Simulation summary

Within optB88-vdW//rev-vdW-DF2, the elementary step cyclo[CH(O)CHCH2CH2CHCH]* → cyclo[CH(O)CHCH2CHCHCH]* + H* on the Ir(211) surface (remark: not checked against measurements) is found to have a reaction energy with each species adsorbed separately of -0.65 eV.

The ligand transfer Cl* + H(Me2amd) → Me2amd* + HCl (Me2amd = N,N'-dimethylacetamidinate), which hands Me2amd to a top Cu atom (originally bonded to 4 Cl) on CuCl2 (001) (surface unit cell of 1.67 nm²) was studied in HSE06-D3(BJ)//r2SCAN+rVV10 (remark: not checked against measurements; a lower magnetic state may exist; a surface atom is also pulled from its site; its electronic state is in doubt), where its ΔE from separated reactants to adsorbed products, prior to desorption equals 1.88 eV.

Within r2SCAN+rVV10//rev-vdW-DF2, the reaction Ru(Cp)* + H* → Ru* + CpH* on Al-terminated RuAl(100) (remark: this method puts whole depositions too far uphill) is found to have a reaction energy with each species adsorbed separately of 1.66 eV.

Within optB88-vdW//r2SCAN+rVV10, the reaction BuPO3H2 → O2P(OH)Bu* + H* (by O-H scission; BuPO3H2 = butylphosphonic acid) on bare Mo(110) (1.12 nm² cell) (remark: not checked against measurements) is found to have a ΔE_r for forming the adsorbed products from the non-interacting reactants, with the surface annealed of -3.57 eV.

The reaction [C4H10O3P]* + Ru(tmm)(CO)3 → [C4H10O3P]Ru(tmm)(CO)2* + CO (Ru(tmm)(CO)3 = tricarbonyl(trimethylenemethane)ruthenium) at a full inhibitor layer of butylphosphonic acid (bound by BuPO3H2 + OH* → PC4H10O3* + H2O; 3.3 per nm²), less one molecule per cell, on amorphous HfO2 surface bearing 6.7 OH groups per nm² (1.19 nm² surface unit cell) was studied in rev-vdW-DF2//r2SCAN+rVV10 (remark: not checked against measurements; one patch of a glass that a learned potential made), where its ΔE_rxn (separated reactants → adsorbed products) equals 0.77 eV.

Within r2SCAN+rVV10//rev-vdW-DF2, the elementary step SiH3CH3* → CH3* + SiH3* on CoSi(100) with mixed Co/Si termination (remark: not checked against measurements; the slab's lower magnetic state isn't used) is found to have a reaction energy with each species adsorbed separately of -0.16 eV.

Within rev-vdW-DF2, the dissociation step H2(a) → 2 H(a) over Ru(0001) with an adlayer of 3.9 C2H5 per nm² (1.02 nm² surface supercell) (remark: not checked against measurements; an adsorbed state may be short-lived) is found to have a reaction energy with each species adsorbed separately of -0.51 eV.

Within r2SCAN+rVV10//rev-vdW-DF2, the formation of 2 boron adatoms from adsorbed B2 on silicon-terminated tetragonal MoSi2(112) (remark: not checked against measurements; the surface itself rearranges; an adsorbed atom has sunk below the surface) is found to have a reaction energy with each species adsorbed separately of 0.00 eV.

the elementary step Ti(NH2)Cl3* → TiCl3* + NH2* on TiN(100) with mixed N/Ti termination was studied in RPBE//rev-vdW-DF2 (remark: this method puts whole depositions too far uphill), where its reaction energy with each species adsorbed separately equals 1.40 eV.

the reaction Al(CH3)2ClI* → Al(CH3)2I* + Cl* on Al/Sc-terminated Al3Sc(111) was studied in optB88-vdW//rev-vdW-DF2 (remark: this method puts whole depositions too far uphill), where its reaction energy with each species adsorbed separately equals -0.17 eV.

Within rev-vdW-DF2, Al(C2H5)* + H* -> Al* + C2H6* on NiAl(110) (Al/Ni termination) (remark: this method puts whole depositions too far uphill) is found to have a reaction energy with each species adsorbed separately of 0.58 eV.

the elementary step SiH3Br* + * → SiH3* + Br* on W(110) was studied in optB88-vdW//rev-vdW-DF2 (remark: not checked against measurements), where its reaction energy with each species adsorbed separately equals -1.03 eV.

Within r2SCAN+rVV10//rev-vdW-DF2, the reaction Ta(CH3)2(NH3)Cl2* → Ta(CH3)2(NH2)Cl2* + H* on N-terminated ε-TaN(10-11) (remark: this method puts whole depositions too far uphill) is found to have a reaction energy with each species adsorbed separately of -1.17 eV.

the elementary step CF4* + * → CF3* + F* on Rh(111) was studied in optB88-vdW//rev-vdW-DF2 (remark: not checked against measurements), where its reaction energy with each species adsorbed separately equals -0.21 eV.

Within r2SCAN+rVV10, the reaction GeH4 → GeH3* + H* (with the H going to the surface's O, opening one of the surface's Si-O bonds) on amorphous SiO2 surface bearing 4.1 OH groups per nm² (1.45 nm² surface unit cell) (remark: not checked against measurements; one patch of a glass that a learned potential made; the reference surface relaxed to a lower form; the slab has a lower form) is found to have a ΔE_rxn (separated reactants → adsorbed products) of 0.47 eV.

Within rev-vdW-DF2//r2SCAN+rVV10, the reaction OH* + BuSH → SBu* + H2O (BuSH = butanethiol) on amorphous Ta2O5 surface bearing 4.7 OH groups per nm² (1.27 nm² surface unit cell) (remark: not checked against measurements; one patch of a glass that a learned potential made; the slab has a lower form) is found to have a ΔE_rxn (separated reactants → adsorbed products) of -0.69 eV, a reaction energy from the separated reactants to the separated products of -0.03 eV and a desorption energy of the gaseous by-product of 0.66 eV.